Calculated properties

compound & symmetry & case & method & remark & result \\
\hline
α-cristobalite SiO2(101) with 4.9 single silanols per nm² & - & O atom (in BClHO; bonded to H and B; accepting an H bond from O, donating an H bond to O) of the adsorbed product of the step O-BCl2* + H2O → O-BCl(OH)* + HCl (earlier: BCl3 binds at O-H and loses Cl as HCl), coverage 0.61 per nm² & r²SCAN ΔSCF on r²SCAN+rVV10 geometries & its lab check passed, but had no case like this; the product may have lower forms & O 1s BE (vs. E_vac of the adsorbate-free surface, one-point calibration to experiment) 538.77 eV; EB(O 1s) − EB(substrate O 1s) 0.80 eV; initial-state contribution to the O 1s core-level shift relative to the substrate peak 0.32 eV; O 1s final-state shift vs. the substrate line 0.48 eV \\
(0001) face of 4H-SiC with a single hydrogen atom on every outermost silicon & - & tetrakis(dimethylamido)hafnium adsorbed, 0.98 nm² cell & r²SCAN+rVV10 & not checked against measurements; on the hexagonally stacked one of this polytype's two terraces & adsorption energy of the intact molecule, negative when bound -0.59 eV \\
an adlayer of SiH on Si-terminated NbSi2(10-12) & - & 1.53 nm² cell & r²SCAN+rVV10//rev-vdW-DF2 & not checked against measurements; the surface itself rearranges; at best metastable in rev-vdW-DF2 & adsorbate formation energy averaged over the layer, 15.0 nm⁻², with chemical potentials set by SiH₄(g) and H₂(g) -0.05 eV \\
otherwise clean Si(001)-2×1, with its top layer of Ge & - & reaction GeH2* → GeH* + H* (decomposition of an adsorbed fragment; the group's H moves to a surface Ge atom that is two bonds from its site) bridging the two atoms of one dimer (Ge and Ge), 2.36 nm² cell & HSE06-D3(BJ)//r²SCAN+rVV10 & r2SCAN+rVV10 missed its lab check on barriers; a lower path may exist; a state with two lone dangling bonds may have a lower, spin-polarized form & activation energy 1.18 eV; Ea,rev 1.20 eV \\
perovskite CaTiO₃ supercell of 8 formula units with 2 Ti replaced by Ta and 1 Ca removed & - & lowest arrangement found, stress-free, space group P1, pseudocubic axes a ≤ b ≤ c, single domain at 0 K and fixed strain & DFT-LDA & the same calculation in r2SCAN+rVV10 missed its lab check; the cell is polar, so this may be a frozen ferroelectric's response; r2SCAN+rVV10 overestimates undoped CaTiO3's permittivity & ΔD/(ε0 ΔE) along b between E = ±1 MV/cm 87.6; polarisation response to a 1 MV/cm field along b, in the less polarisable sense 7.40 μC/cm²; energy storage density at 1 MV/cm along b, in the stiffer direction 3.54 J/cm³; induced polarisation along the b axis at 1 MV/cm (softer polarity) 7.94 μC/cm²; stored energy density U under an electric field of 1 MV/cm in the more polarizable sense along b 3.87 J/cm³ \\
isolated system of one neutral vanadium atom and one neutral krypton atom & - & lowest electronic state found, spin-unrestricted & scalar-relativistic CCSD(T) & less sure, as one determinant describes the pair poorly; unlike r2SCAN's & difference between the numbers of majority- and minority-spin electrons at 1.5 Å 3 \\
gaseous MnOCl⁺ & - & sextet, rearranged, cation of: chlorooxomanganese & r²SCAN-D4//ωB97X-D3(BJ) & the quartet is spin-contaminated, so the true gap may differ much; a ground state's spin is unsure & E_elec(S = 3/2) − E_elec(S = 5/2) -0.55 eV \\
Al & Fm3̄m & Cu-N pair (Cu on Al's site and interstitial N), 108-site supercell, 4.36 Å apart, sharing 1 host neighbour, N beside 4 Al & PBEsol on rescaled r²SCAN geometries & not checked against measurements; takes r2SCAN's k-mesh correction, which is too large for this functional; may not be converged with the k-mesh & Eb (positive if bound) 0.028 eV \\
gas-phase activation of HCl by Rh(Me-amd)(CO) to give the oxidative addition product RhH(Me-amd)Cl(CO) & - & Me-amd: N,N'-dimethylacetamidinate & r²SCAN-D4//ωB97X-D3(BJ) & the same calculation in ωB97M-V missed its lab check on transition metals' reaction enthalpies & ΔHr(T = 298 K) -160.7 kJ mol⁻¹ \\
wurtzite GaN doped with 16.7% Y on the cation sites & - & (0001) film at -3% biaxial strain, one quasi-random Ga40Y8N48 cell, lowest unconstrained path found for polarization reversal in 48 formula units & r²SCAN+rVV10 & - & volume per cation at the transition state 24.13 Å3; c/a (TS) 1.723; calculated E_gap (at the transition state) 2.17 eV \\
diamond cubic Si & Fd3̄m & fluorine–oxygen defect pair (Fᵢ–Oᵢ), charge 0, spin 1/2, about Cs symmetry, nucleus: Si with 4 Si at 2.31 to 2.36 Å, 2.31 Å from the atom with the most spin, mean of 2 alike & PBEsol on HSE06 geometries & this charge is never the stable one; the isotropic part lacks core polarization & isotropic HFCC of ²⁹Si -37.1 MHz; silicon-29 dipolar hyperfine coupling constant (A∥ − A_iso)/2 -0.51 MHz \\
a-Al₂O₃ slab with 7.2 surface OH per nm² & - & reaction O-H* + ZnEt2 → O-ZnEt* + C2H6 (ZnEt2 = diethylzinc), 1.11 nm² cell, gas at 10 Pa & transition-state theory on optB88-vdW//r²SCAN+rVV10 & r2SCAN+rVV10 missed its lab check on sticking probabilities; one patch of a glass that a learned potential made; the slab has a lower form & Arrhenius parameter Ea for the rate constant from the adsorbed state at 250 °C 0.38 eV; decadic logarithm of the rate coefficient in s⁻¹ for reaction out of the adsorbed state at 250 °C 8.4; log10 of the back-reaction rate constant in s⁻¹ at 250 °C -3.2; log10 of the reaction probability at 250 °C -0.1 \\
gas-phase dissociative electron attachment e⁻ + C6F14 → n-C4F9 + C2F5⁻ & - & parent molecule: perfluorohexane & r²SCAN-D4//ωB97X-D3(BJ) & not checked against measurements & thermochemical onset at 0 K 1.69 eV \\
Al₂O₃ on In₀.₅Ga₀.₅As(001) with As termination & - & Al atom (bonded to 4 O at 1.82 to 2.01 Å and 1 As at 2.50 Å; 1.3 Å into the amorphous Al2O3 from the interface) in a stack & HSE06 ΔSCF & atoms' shifts narrowly missed their lab check; one small model of the interface; the alloy is an ordered stand-in; the frozen core made Al's shifts 12% off in test molecules & Al 2p core-electron binding energy shift (ΔCEBE), with the a-Al₂O₃ interior average set to zero -0.64 eV \\
gas-phase dissociative ionization e⁻ + Ir(iPr-amd)(CO) → Ir(iPr-amd) + CO⁺ + 2 e⁻ & - & iPr-amd: N,N'-diisopropylacetamidinato & B2GP-PLYP-D3(BJ)//ωB97X-D3(BJ) & not checked against measurements & thermochemical onset at 0 K 17.41 eV \\
(2,4-dimethylpentadienyl)(ethylcyclopentadienyl)ruthenium adsorbed on β-Si3N4(0001) with 6.0 NH2 and 6.0 NH per nm² & - & coverage 0.67 per nm², intact & r²SCAN+rVV10 & - & surface deformation energy 0.01 eV; adsorbate distortion energy 0.03 eV; adsorbate-surface interaction energy E_int at the adsorbed geometry -0.76 eV; adsorption energy contribution from nonlocal vdW correlation -0.50 eV \\